DFT results

α-cristobalite SiO2(101) terminated by 4.9 non-geminal single silanol groups per nm², reaction O-SiH2(NEt2)* + H2O → O-SiH2(OH)* + HNEt2 (co-reactant's ligand exchange; following O-H* + SiH2(NEt2)2 → O-SiH2(NEt2)* + HNEt2; the grafted Si is bonded to one O of the surface), 1.63 nm² surface cell
functional: r²SCAN+rVV10
remark: this method missed its lab check on barriers; the saddle covers only part of the step
activation energy from the adsorbed state: 0.51 eV
ΔE‡ measured from the infinitely separated reactants: -0.19 eV
reverse activation energy from the adsorbed products: 0.94 eV
overall energy barrier including desorption (largest rise from any state to a later one): 0.88 eV

Si(100)-2×1:H, with a single H on every dimer atom, reaction TiI4 → TiI3* + I* (opening one of the surface's Si-Si bonds), 1.18 nm² supercell
functional: HSE06-D3(BJ)//r²SCAN+rVV10
remark: r2SCAN+rVV10 missed its lab check on barriers
activation barrier from the adsorbed state: 1.22 eV
transition-state level, with the zero of energy at the separated reactants: 0.41 eV

a-Si3N4 slab terminated by NH2 (4.3 nm⁻²) and NH (4.3 nm⁻²), reaction N-H* + ZrCl4 → N-ZrCl3* + HCl, 1.16 nm² supercell
functional: HSE06-D3(BJ)//r²SCAN+rVV10
remark: r2SCAN+rVV10 missed its lab check on barriers; an unconfirmed saddle; its edge-sharing tetrahedra may be unusually reactive; one patch of a glass that a learned potential made; the slab has a lower form
activation barrier from the adsorbed state: 1.14 eV
transition-state level, with the zero of energy at the separated reactants: -1.22 eV